Simulation summary

r²SCAN+rVV10 run on 6R-Se₂Ta (R3m, #160), cadmium-on-tantalum substitution (CdTa) (site 1 of 2), 1 in 8 finished: substitution energy = 2.42 eV
r²SCAN+D3(BJ) run on trigonal I₂La₂Pb (P-3m1, #164), 2D form, 1 layer finished: electron effective mass = 0.30 electron masses
GGA-PBEsol run on LiBiF4 (I41/a), S substituting for F, 1 in 16 finished: substitution energy = 5.29 eV
r²SCAN run on (110)-oriented cubic MgSnSr₂ surface (Fm-3m, #225), 14.2 Å film finished: work function = 3.13 eV
PET-MAD-S 1.6+D3(BJ) (machine-learned potential) run on InSbSTe2 (Pm) finished: shear modulus (Hill average) = 14.31 GPa, Young's modulus (Hill average) = 37.47 GPa, Poisson's ratio (Hill average) = 0.309
r²SCAN run on (110)-oriented monoclinic AlMg₃Zn surface (C2/m, #12), 4.2 Å film finished: work function = 3.45 eV
r²SCAN+rVV10 run on Y4InSe3 (I4/mmm), (100) surface, 14.5 Å film finished: work function = 3.28 eV
HSE06+D3(BJ) run on RhNbSe2Te2 (Pm) finished: computed band gap = 0.00 eV
HSE run on La3ZnIn2 (P-3m1), (11-20) surface, 8.1 Å film finished: computed band gap = 0.00 eV
GGA-PBEsol run on (110)-oriented monoclinic Mn₂S₄V surface (C2/m, #12), 9.2 Å film (remark: doubtful) finished: magnetic moment = 0.84 μB per atom
r²SCAN run on (100)-oriented tetragonal InMg₂NaSe₄ surface (I-42m, #121), 9.4 Å film finished: electron affinity = 3.89 eV
r²SCAN run on (110)-oriented tetragonal CaNRh surface (P4/mmm, #123), 10.1 Å film finished: mean distance to the nearest neighbour = 2.084 Å, distance between the film's outermost nuclei = 7.581 Å, shortest distance between two atoms = 1.873 Å
r²SCAN+SOC run on cubic AuMg₂Rh (Fm-3m, #225), neutral rhodium antisite on the magnesium site (RhMg), 32-atom cell, from the pure elements (remark: doubtful: it includes the strain energy of another functional's geometry) finished: formation energy = 1.77 eV
GGA-PBEsol run on CdZn2Te3 (Imm2), (010) surface, 6.6 Å film finished: ionization energy = 5.23 eV
r²SCAN+D3(BJ) run on trigonal AlN₂W (P3m1, #156) finished: density of states within about 0.2 eV of the Fermi level = 0.232 states/eV per atom
GGA-PBEsol run on hexagonal N₃Ta₂W (P-6m2, #187), neutral nitrogen-site vacancy (VN) (next to 6 Ta), 24-atom cell finished: density of states within about 0.4 eV of the Fermi level = 0.345 states/eV per atom